At the r2SCAN on r2SCAN+rVV10 geometries level, a surface Cu atom (bonded to H and 9 Cu, and to Si of the adsorbate; 0.1 Å above the adsorbate-free surface's top heavy atom) beside reacted SiH3(NiPr2) (split into C6H16NSi (on Cu) and H (on Cu)) on bare Cu(111) (coverage 1.14 per nm²) (remark: other products may be lower) shows a ground-state Bader charge of Cu of 0.04 e and a Bader charge on Cu in the core-hole state, including the charge of the hole of 0.55 e.
According to r2SCAN meta-GGA, an extra Cu atom in porous organosilicate glass (SiCOH) with two methyl groups to three Si (+1 charge state, average over supercells) (remark: the glass is a bond-switching model) has a Bader charge on the copper (Cu) atom before migration of 0.71 e, a net spin moment at the initial site of the migration path of 0 μ_B, a Cu nearest-neighbor distance before migration of 1.87 Å and an initial-state strain energy of the glass matrix for migration of 0.64 eV.